Formula, Case, Theory, Theoretical band gap [eV]
monoclinic CaC2-II (010) surface, 8.2 Å film, HSE06@PBE, 3.40